First-principles data

one Au adatom on free-standing 1L 1H-MoS₂ with one substitutional Re (Re_Mo), at the top of the penetration barrier | r2SCAN+rVV10 | minimum Au–Mo separation: 2.63 angstrom | sheet deformation energy: 7.11 eV